Computed values

## CuGaF6 (space group R-3), 300 K
DFT (r2SCAN) results
median MFP of heat-carrying phonons: 32 nm
median velocity of the phonons responsible for heat conduction: 3.4 km/s
median phonon lifetime (heat-carrying modes): 9.0 ps

## Ca2(O2)Br3 (space group C2/m)
r2SCAN+rVV10 results
average self-force constant of Ca: 90 N/m
average self-force constant of O: 261 N/m
average self-force constant of Br: 53 N/m

## K2P2O5F2 (space group C2/c)
DFT (r2SCAN) results
electronic contribution to the dielectric constant: 2.10
vibrational part of the static dielectric constant: 2.36
index of refraction: 1.45
birefringence: 0.035
reflectivity below the band gap: 0.034
optical polarizability: 11.0 Å³ per formula unit

## Cu3Mo2O9 (space group Pnma)
DFT (r2SCAN) results
remark: without LO-TO splitting
ω_max(Γ): 996 cm-1

## LuScO3 (space group Pnma)
DFT (r2SCAN) results
low-frequency dielectric constant: 29.1

## SrPdZn (space group Pnma)
DFT (r2SCAN) results
ħω_p,a: 3.9 eV
b-axis plasma energy: 4.8 eV
c-axis plasma frequency: 4.2 eV

## Na2Zn2Si2O7 (space group Ama2), conduction-band electrons
HSE06 + spin-orbit coupling results
Seebeck coefficient S at T = 900 K and doping concentration 1e+18 cm⁻³: -535 uV/K
Seebeck coefficient S at T = 900 K and doping concentration 1e+19 cm⁻³: -339 uV/K
Seebeck coefficient S at T = 900 K and doping concentration 1e+20 cm⁻³: -157 uV/K

## BaCaAl4O8 (space group Imm2), 600 K
DFT (r2SCAN) results
lattice thermal conductivity κL: 2.6 W/(m·K)
monoisotopic lattice thermal conductivity: 2.6 W/(m·K)
lattice thermal conductivity at a grain size of 100 nm: 2.3 W/(m·K)
phonon thermal diffusivity Dph: 0.91 mm²/s
CV/V: 2.82 MJ/(m³ K)
heat-capacity-weighted anharmonic phonon linewidth as a percentage of frequency: 3.4